Simulation summary

dissociation step PO(a) → O(a) + P(a) on TiAl(110) (γ phase, Al termination); rev-vdW-DF2; O-P distance in the transition state (breaking bond): 1.93 Å; magnitude of the transition state's imaginary frequency (rigid slab): 206 cm-1; net Bader charge on the adsorbate in the transition state: -2.27 e; zero-point correction to the forward barrier: -0.02 eV
the reaction PO* → O* + P* on Si-terminated Mo3Si(110); rev-vdW-DF2 (remark: the saddle has no imaginary mode on a rigid slab); O-P distance in the transition state (breaking bond): 1.92 Å; net Bader charge on the adsorbate in the transition state: -1.44 e; zero-point correction to the forward barrier: -0.03 eV